When Hf-site Rh in HfO2 in P42/nmc (substitution level 1/8) is calculated with LDA, the net spin moment of the cell is 1 μB and the largest spin moment on one atom is 0.631 μB.